We ran r2SCAN + spin-orbit coupling on triclinic Ge5Si11 in P1 (remark: The undoped crystal's own electrons and holes change the coefficient by 10 μV/K or more up to 10¹⁹ per cm³ at 900 K, and the second set's often at heavier doping and lower temperature too. Those values hang on the gap, and on giving electrons and holes the same relaxation time. r2SCAN usually makes a gap too narrow. HSE06 gives these bands a gap of 1.03 eV) and found that its S (undoped, 900 K) is -4 μV/K.
When orthorhombic ZnAg2Ba2O2Se2 in Cmce is calculated with HSE06 + spin-orbit coupling, the n_i at 900 K is 2.7e+14 per cm³.
When monolayer BiOBr on Tl(0001) is calculated with r2SCAN+rVV10 with HSE06 band edges (remark: this method failed a lab check: a barrier's change between two contacts, against spectra), the n-type Schottky barrier height is -0.628 eV.
When monoclinic PuPbCs2Se4 in P2/m is calculated with r2SCAN+rVV10, the mean Bader charge on cesium atoms is 0.77 e, the mean Bader charge on lead atoms is 0.96 e, the mean Bader charge on plutonium atoms is 1.83 e and the mean Bader charge on selenium atoms is -1.08 e.
We ran DFT-r2SCAN on a neutral Ir vacancy defect (v_Ir) in trigonal PdIr2Mg6 in P-3m1 (μ_Ir at the Ir-rich limit) (remark: ends as Pd on Ir's site beside a vacancy of Pd) and found that its change in net magnetisation is 0.0 μ_B.
We ran HSE06 + spin-orbit coupling on the junction between AlxGa1−xN (x = 0.375) and InxAl1−xN (x = 0.1875) (substrate: In0.1875Al0.8125N(0001)) (remark: this method failed a lab check: barrier for holes) and found that its E_v(Al0.375Ga0.625N) - E_v(In0.1875Al0.8125N) is 0.145 eV.
We ran r2SCAN+rVV10 on TaN (11-20) (P-62m) covered by Ti3AlN (100) (Pm-3m) and found that its contact potential difference is -1.24 eV.
We ran DFT-r2SCAN on 193Ir Mössbauer spectroscopy of monoclinic Pt4Ir2Rh3 in C2/m and found that its Ir quadrupole splitting is -0.07 mm/s, its V_zz(Ir) is -0.44 ×10²¹ V/m² and its η_Q(Ir) is 0.34.
When orthorhombic Au2Sc5Si2 in Cmce is calculated with DFT-r2SCAN, the V_zz(Au) is -24.6 ×10²¹ V/m², the η_Q(Au) is 0.34, the Au NQCC (absolute value) is 326 MHz and the highest-frequency Au NQR line is 166 MHz.
We ran HSE06 + spin-orbit coupling on monoclinic CdSiAsP in Cc and found that its Seebeck coefficient α (undoped, direction of maximum σ, T = 900 K) is -193 μV/K.
When orthorhombic FeMo2W in Cmm2 is calculated with r2SCAN + spin-orbit coupling, the magnetocrystalline anisotropy K is 0.45 MJ/m³ and the MAE is 0.17 meV per magnetic atom.
When RbHg2RuBr8 in P-1 is calculated with r2SCAN+rVV10, the Hg NQCC (absolute value) is 277 MHz and the highest-frequency Hg NQR line is 150 MHz.